Within MACE-MPA-0+D3(BJ) (machine-learned potential), ordered Hf₀.₅Zr₀.₅SSe [P3̄m1] (+2% axial strain in the [11̄00] direction) is found to have an average volume per atom of 23.8 A^3/atom. Within PBE, LiBiS₂ [P4/mmm] (+2.25% isotropic strain within the (001) plane) is found to have an a-axis lattice constant of 4.096 Å, a lattice parameter c of 5.419 Å, a calculated density of 5.116 g/cm^3, an avg. NN distance r_NN of 2.710 Å, a shortest S–neighbor distance in the first coordination shell of 2.710 Å and a longest S bond length in the first coordination shell of 2.896 Å. Within PBEsol, HfNb₂CrC₄ [R3m] is found to have a magnetic moment per atom of 0.20 μB per atom. Within PBE+D3(BJ), ordered W₀.₇₅Mo₀.₂₅S₂ [Pmm2] (-1% isotropic strain within the (010) plane) is found to have an a-axis lattice constant of 3.121 Å, a b lattice parameter of 12.16 Å, a lattice parameter c of 5.406 Å, a calculated density of 7.318 g/cm^3, an avg. NN distance r_NN of 2.398 Å and a shortest W–neighbor distance in the first coordination shell of 2.394 Å. bct Sn [I4/mmm] (-2.4% axial strain in the [100] direction) was studied in PBEsol, where its density of states within about 0.2 eV of the Fermi energy equals 0.537 states/eV per atom, its avg. Fermi velocity v_F equals 15.16 10⁵ m/s and its uniaxial stress (+ tensile, − compressive) equals -0.719 GPa. ZrW [Cmmm] was studied in PBE, where its average volume per atom equals 18.6 A^3/atom. ordered MoS₁.₂₅Se₀.₇₅ [Pm] (Pm atomic arrangement with 55% mixed pairs) was studied in rVV10 (remark: doubtful: it includes the strain energy of another functional's geometry), where its total energy with respect to the Pm configuration with 50% unlike-atom pairs equals -1.338 meV per atom. Within WC, RuIr₂Co [C2/m] (-0.8% isotropic strain within the (001) plane) is found to have a magnetic moment per atom of 0.29 μB per atom. Within GLLB-SC, Al₃P₂As [C222] (+2.4% equibiaxial strain in (001), other strain components zero) is found to have a calculated band gap of 2.52 eV. Within r²SCAN, ordered Hf₀.₅Ti₀.₅O₂ [Pmmm] (-1.2% axial strain in the [100] direction) is found to have an average volume per atom of 11.4 A^3/atom. SnGePb3 [Cm] was studied in vdW-DF-cx, where its density of states within about 0.2 eV of the Fermi energy equals 0.209 states/eV per atom. α-cristobalite GeO₂ [P4₁2₁2] was studied in RPBE, where its Voigt–Reuss–Hill shear modulus equals 22.58 GPa, its Young's modulus E in the Hill approximation equals 51.89 GPa, its second-order elastic constant C11 equals 47.67 GPa, its second-order elastic constant C12 equals 8.59 GPa, its second-order elastic constant C13 equals 16.35 GPa and its second-order elastic constant C33 equals 44.06 GPa. As measured, GeO2 (amorphous, vitreous) has a shear modulus of 18.1 GPa (298 K) and a Young's modulus of 43.3 GPa (298 K). Within PBEsol, ordered CoAl₀.₅Ga₀.₅ [Fm3̄m] is found to have a calculated density of 7.861 g/cm^3, an avg. NN distance r_NN of 2.451 Å, an a-axis lattice constant of 5.660 Å and an average distance from the Al site to its 8 nearest neighbors of 2.451 Å. Ti₃MoS₂Se₆ [P3m1] (in the unit cell of W₃MoS₂Se₆) was studied in rev-vdW-DF2, where its density of states within about 0.4 eV of the Fermi energy equals 0.426 states/eV per atom. rock-salt AlN (+1.6% equibiaxial strain in (111), other strain components zero) was studied in MEAM (force field), where its lowest zone-center optical phonon frequency (negative if imaginary) equals 382.2 1/cm. Within PBE, LiTl2Bi3Se6 [C2/m] is found to have a formation enthalpy of -0.51 eV per atom. Within PBE+D3(BJ), ordered Cd₀.₅Hg₀.₅HF [Cmmm] is found to have a density of states within about 0.2 eV of the Fermi energy of 0.116 states/eV per atom. A nanosheet of ordered TiNCl₀.₅Br₀.₅ (in the unit cell of Zr₂N₂ClBr) was studied in HSE06 (remark: doubtful), where its ionization potential equals 7.76 eV. Within PBEsol, ZnSiN₂ [P3m1] (remark: doubtful) is found to have a relative permittivity ε_r (electronic contribution, averaged over directions) of 5.953. Ni2PAs [Amm2] (+1.5% uniaxial strain along [010]) was studied in PBEsol, where its density of states within about 0.4 eV of the Fermi energy equals 0.541 states/eV per atom, its strain energy equals 1.263 meV per atom and its uniaxial stress (+ tensile, − compressive) equals 2.174 GPa. Within r²SCAN, CuS [P4₂/mmc] is found to have a calculated band gap of 0.00 eV. Within PBEsol, ordered Na₀.₅Li₀.₅NbO₃ [R3] (-1.5% isotropic strain within the (112̄0) plane) is found to have a strain energy of 2.789 meV per atom and an average in-plane normal stress (+ tensile, − compressive) of -2.212 GPa. HfZr₂O₆ [C2] (-2.4% axial strain in the [100] direction) was studied in PET-OMat-S (machine-learned potential), where its average volume per atom equals 25.1 A^3/atom. dhcp Al [P6₃/mmc] was studied in LDA (remark: without LO-TO splitting), where its ω_max(Γ) equals 333 1/cm.